DFT results

AlIn₄As₃Sb₂ [R3m], (112̄0) surface, 4.4 Å film
functional: HSE06 hybrid DFT
theoretical direct gap Eg,dir: 2.180 eV

Pb₂HgBr₄ [C2/m], (110) surface, 8.4 Å film
functional: HSE06 hybrid DFT
theoretical direct gap Eg,dir: 3.265 eV

Al₃InAs₃Sb [P3m1]
functional: r2SCAN+rVV10+SOC
theoretical direct gap Eg,dir: 0.613 eV

Li₄SSe [P4/mmm], (101) surface, 16.7 Å film
functional: HSE06 hybrid DFT
theoretical direct gap Eg,dir: 4.141 eV

HgMg₂Se₃ [Cc], (010) surface, 12.7 Å film
functional: HSE06 hybrid DFT
theoretical direct gap Eg,dir: 2.502 eV

ScRbTe₂ [P6₃/mmc], (112̄0) surface, 8.5 Å film
functional: HSE06 hybrid DFT
theoretical direct gap Eg,dir: 2.163 eV

PbLiCsSe₂, (001) film, about 10 Å thick (on the ordered crystal's own axes), with Rb for the outermost Cs
functional: r2SCAN meta-GGA
theoretical direct gap Eg,dir: 1.915 eV

CdPb₂S₃ [Cmcm], (001) surface, 11.7 Å film
functional: r2SCAN meta-GGA
theoretical direct gap Eg,dir: 1.971 eV

BiSrF₅ [C2/c]
functional: WC
theoretical direct gap Eg,dir: 4.513 eV

Hf₂S₃Se [Pm], sheet, 1 layer
functional: r2SCAN+rVV10
theoretical direct gap Eg,dir: 1.303 eV

CdMgSSe [P4/mmm]
functional: HISS
theoretical direct gap Eg,dir: 2.433 eV

Cd₂OS [Cm], (010) surface, 5.8 Å film
functional: HSE06 hybrid DFT
theoretical direct gap Eg,dir: 2.293 eV